- Y3As2Te in P-3m1, (10-13) surface: r²SCAN electron work function 3.37 eV